* bismuth tin ruthenium oxide (Bi16Sn15RuO56) [P-1]: r²SCAN density 8.39 g cm⁻³, signed distance to the hull of all other phases (positive above) 15 meV/atom, cohesion energy 4.44 eV atom⁻¹
* Ba4SnS5 [R-3m]: r2SCAN+rVV10 density 4.43 g cm⁻³, signed distance to the hull of all other phases (positive above) 65 meV/atom, cohesion energy 4.77 eV atom⁻¹
* Pd-Cu compound PdCu4 [P42/m]: r²SCAN density 9.80 g cm⁻³, signed distance to the hull of all other phases (positive above) 14 meV/atom, cohesion energy 4.00 eV atom⁻¹, DOS(E_F) 0.30 per eV per atom
* Ti-Ga-Al compound TiGa2Al [P4/mmm]: r²SCAN density 5.82 g cm⁻³, signed distance to the hull of all other phases (positive above) 72 meV/atom, cohesion energy 3.85 eV atom⁻¹, DOS(E_F) 0.55 per eV per atom
* Hf2Zr2C3 [C2/c]: r²SCAN density 9.33 g cm⁻³, signed distance to the hull of all other phases (positive above) 1 meV/atom, cohesion energy 7.69 eV atom⁻¹, DOS(E_F) 0.26 per eV per atom
* tantalum niobium carbide (Ta2Nb2C3) [C2/m]: r²SCAN density 11.11 g cm⁻³, signed distance to the hull of all other phases (positive above) 9 meV/atom, cohesion energy 8.04 eV atom⁻¹, DOS(E_F) 0.36 per eV per atom
* Zr4CuO2 [Cmcm]: r²SCAN density 7.21 g cm⁻³, signed distance to the hull of all other phases (positive above) 52 meV/atom, cohesion energy 6.31 eV atom⁻¹, DOS(E_F) 0.45 per eV per atom
* BaIn2F8 [C2/m]: r²SCAN density 6.07 g cm⁻³, signed distance to the hull of all other phases (positive above) -5 meV/atom, cohesion energy 4.48 eV atom⁻¹
* silver tin selenide (Ag4Sn3Se8) [R-3m]: r2SCAN+rVV10 density 6.41 g cm⁻³, signed distance to the hull of all other phases (positive above) 27 meV/atom, cohesion energy 3.27 eV atom⁻¹, DOS(E_F) 0.21 per eV per atom
* manganese boride (Mn2B3) [Cmcm], spin-restricted: r²SCAN density 6.33 g cm⁻³, cohesion energy 5.11 eV atom⁻¹, DOS(E_F) 0.964 per eV per atom
* tetragonal yttrium disilicide: r²SCAN density 4.18 g cm⁻³, signed distance to the hull of all other phases (positive above) 78 meV/atom, cohesion energy 5.05 eV atom⁻¹, DOS(E_F) 0.42 per eV per atom [measured: density = 4.39 g/cm³ (tetragonal, theoretical density)]
* nickel rhodium titanium oxide (Ni8Rh15TiO32) [Cm]: r2SCAN+U density 6.94 g cm⁻³, signed distance to the hull of all other phases (positive above) 69 meV/atom
* CuInTe2 [I-42d]: r²SCAN density 5.94 g cm⁻³, signed distance to the hull of all other phases (positive above) -31 meV/atom, cohesion energy 3.07 eV atom⁻¹ [measured: density = 6.1 g/cm³ (chalcopyrite), cohesive energy = 2.78 eV per atom (heat of atomization)]
* Ce-Pd-Al compound CePd2Al2 [P4/nmm]: r²SCAN density 7.01 g cm⁻³, signed distance to the hull of all other phases (positive above) 7 meV/atom, cohesion energy 4.73 eV atom⁻¹, DOS(E_F) 0.73 per eV per atom
* LaSbS3 [P21/c]: r²SCAN density 4.35 g cm⁻³, signed distance to the hull of all other phases (positive above) 28 meV/atom, cohesion energy 4.45 eV atom⁻¹
* barium silver telluride (Ba2Ag2Te3) [C2/m]: r2SCAN+rVV10 density 6.09 g cm⁻³, cohesion energy 3.85 eV atom⁻¹